Within LAK on r2SCAN geometries, an O atom (bonded to 2 In and 1 Zn; to 3 In and 1 Zn without the defect; 2.90 Å from the defect) at interstitial H (charge +1; as a hydroxyl; nearest metals In at 2.6 Å, In at 2.7 Å, In at 2.7 Å, Zn at 2.9 Å and Ga at 3.0 Å) in amorphous InGaZnO_x (In/Ga/Zn molar ratio 3/1/2) (remark: such values missed their lab check; a learned potential made the glass; the structure isn't a minimum in HSE06) is found to have a C_Q(¹⁷O) of 4.09 MHz.
Within r2SCAN, an O atom (bonded to 1 Ga and 2 Zn; 3.71 Å from the defect) at an O vacancy holding two H (charge +2; as one H on metal and a hydroxyl; the missing O was bonded to 4 Zn; nearest metals Zn at 2.1 Å, Zn at 2.2 Å, Zn at 2.3 Å, Zn at 2.8 Å and Zn at 3.7 Å) in amorphous ternary oxide containing gallium and zinc in a mole ratio of 1 to 5 (remark: such values missed their lab check; a learned potential made the glass) is found to have a C_Q(¹⁷O) of 6.09 MHz and a quadrupolar asymmetry of 0.63.
An O atom (bonded to 4 In; 3.36 Å from the defect) at interstitial H (charge -1; as a hydroxyl; nearest metals Zn at 2.3 Å, In at 2.4 Å, Zn at 2.4 Å, Zn at 2.5 Å and Zn at 2.8 Å) in glassy InGaZnO4 was studied in r2SCAN (remark: such values missed their lab check; a learned potential made the glass; it may ionize in a larger cell; metals trap two of the electrons, and in HSE06 such forms are almost never as stable as charge +1; includes a lasting rearrangement of the glass), where its C_Q(¹⁷O) equals 2.31 MHz and its quadrupolar asymmetry equals 0.37.
Within LAK on r2SCAN geometries, an O atom (bonded to 2 Ga and 1 Zn; 3.65 Å from the defect) at interstitial H (charge -1; as a hydroxyl; nearest metals Zn at 2.3 Å, Zn at 2.3 Å, Ga at 2.5 Å, Ga at 2.8 Å and In at 3.0 Å) in amorphous InGaZnO_x (In/Ga/Zn molar ratio 1/1/2) (remark: such values missed their lab check; a learned potential made the glass; metals trap two of the electrons, and in HSE06 such forms are almost never as stable as charge +1; the sign means little, as η is near 1) is found to have a C_Q(¹⁷O) of 4.90 MHz.